Simulation summary

compound; case; theory; remark; segregation energy at the most favourable site relative to the corresponding bulk MoSi₂ site, negative if bound [eV]
interstitial O at the (112)[1-10] symmetric tilt grain boundary in C11b MoSi2; with 1.22 solute atoms per square nanometre; PBEsol; not checked against measurements; -1.56